{"formula": "Cu2S3Zr", "case": "neutral sulfur vacancy (V(S)) (next to 2 Cu and 2 Zr) in a sheet, 36-atom cell", "xc": "DFT-PBEsol", "VBM depth below vacuum [eV]": 5.22}
{"formula": "AlNi6Ti5", "sg": "Immm", "case": "(001) slab, 6.0 Å film", "xc": "DFT-r2SCAN", "surface energy [J/m^2]": 1.94}
{"formula": "BeZnGe2N4", "sg": "I-4", "xc": "DFT-r2SCAN", "a [Å]": 4.352, "c-axis lattice parameter [Å]": 8.648}
{"formula": "CdNa2O4Sn", "sg": "P2/m", "case": "nitrogen replacing oxygen (N(O)) (next to 1 Cd, 3 Na and 2 Sn), 1 in 16", "xc": "DFT-r2SCAN", "calculated widest band gap in the vicinity of the Fermi level [eV]": 1.015, "calculated HOMO-LUMO gap [eV]": 1.015}
{"formula": "Cu2Te3Ti", "case": "iodine replacing tellurium (I(Te)) (next to 3 Cu and 2 Ti) in a sheet, 5.56% I", "xc": "r2SCAN+SOC", "remark": "doubtful", "workfunction [eV]": 4.28}
{"formula": "Al3Ir2Mn", "sg": "P4/mmm", "xc": "r2SCAN+rVV10", "ΔH_f [eV per atom]": -0.78}
{"formula": "GaH6Na3", "sg": "Fm-3m", "xc": "DFT-r2SCAN", "hole effective mass (harmonic mean over directions) [m₀]": 0.851}
{"formula": "BBaIr2P", "sg": "I4mm", "case": "neutral phosphorus vacancy (V(P)), 25-atom cell", "xc": "DFT-PBEsol", "near-Fermi-level density of states (DOS, window half-width ≈ 0.4 eV) [states/eV per atom]": 0.390}
{"formula": "Cu6As2PS7", "sg": "P1", "case": "close pair", "xc": "r2SCAN+SOC", "remark": "doubtful: it includes the strain energy of another functional's geometry", "pairwise interaction energy ΔE_int (positive = repulsive) [eV]": -0.131}
{"formula": "Al4GaLa3O12", "sg": "Cm", "xc": "DFT-r2SCAN", "ΔH_f [eV per atom]": -3.25}
{"formula": "At2Cd", "sg": "P-3m1", "xc": "DFT-PBEsol", "hole effective mass (harmonic mean over directions) [m₀]": 0.545}
{"formula": "Mn4Ru8SbAs3", "sg": "Pm-3m", "xc": "MACE-MPA-0 (machine-learned potential)", "ΔH_f [eV per atom]": -0.14}
{"formula": "Hf3Te", "sg": "P1", "xc": "r2SCAN+SOC", "near-Fermi-level density of states (DOS, window half-width ≈ 0.4 eV) [states/eV per atom]": 0.608}
{"formula": "B2CoCr2", "sg": "P4/mbm", "case": "(101) slab, 9.1 Å film", "xc": "DFT-r2SCAN", "surface energy [J/m^2]": 3.34}
{"formula": "Co4NiPd", "sg": "P3m1", "xc": "EAM (force field)", "compression modulus [GPa]": 174}
{"formula": "PdAu3Ag5Sn3", "sg": "P3m1", "xc": "DFT-r2SCAN", "a [Å]": 3.122, "c-axis lattice parameter [Å]": 27.39}
{"formula": "Chevrel phase CaMo6S8", "case": "iodine replacing sulfur (I(S)) (next to 1 Ca and 3 Mo), 6.25% I", "xc": "DFT-HSE06", "near-Fermi-level density of states (DOS, window half-width ≈ 0.4 eV) [states/eV per atom]": 0.218}
{"formula": "CoSi2Ti3", "sg": "Pnnm", "xc": "SevenNet-l3i5 (machine-learned potential)", "lowest optical-branch frequency at the BZ center (negative for an imaginary mode) [cm^-1]": 85.97}
{"formula": "tetragonal yttrium dicarbide", "case": "oxygen replacing carbon (O(C)), 1 in 16", "xc": "SCAN+rVV10", "near-Fermi-level density of states (DOS, window half-width ≈ 0.4 eV) [states/eV per atom]": 0.249}
{"formula": "Br6CuPd", "sg": "C2/m", "case": "ultrathin sheet, 1 layer", "xc": "HSE06+D3(BJ)", "remark": "doubtful: it includes the strain energy of another functional's geometry", "ΔH_f [eV per atom]": -0.36}
{"formula": "AlLaZn", "sg": "C2/m", "case": "neutral aluminum vacancy (V(Al)), 24-atom cell", "xc": "TM", "near-Fermi-level density of states (DOS, window half-width ≈ 0.4 eV) [states/eV per atom]": 0.673}
{"formula": "Ag2AuPt", "sg": "C2/m", "xc": "DFT-r2SCAN", "a [Å]": 9.616, "b-axis lattice constant [Å]": 2.864, "c-axis lattice parameter [Å]": 4.919, "crystallographic density D_x [g/cc]": 15.14, "average nearest-neighbor distance [Å]": 2.835, "conventional unit cell angle β [deg]": 100.3}
{"formula": "Mo2N3Ti2", "sg": "I4/mmm", "xc": "SevenNet-l3i5 (machine-learned potential)", "elastic stiffness coefficient c44 [GPa]": 51.88, "Hill-averaged Poisson ratio": 0.326, "polycrystalline longitudinal sound velocity [km s⁻¹]": 6.729, "polycrystalline shear wave velocity [km s⁻¹]": 3.421, "elastic-constant Debye temperature T_D [K]": 514.2}
{"formula": "Au8Hf2Zn", "sg": "C2/m", "case": "neutral native zinc interstitial (Zn(i)), 33-atom cell", "xc": "vdW-DF3-opt1", "near-Fermi-level density of states (DOS, window half-width ≈ 0.4 eV) [states/eV per atom]": 0.354}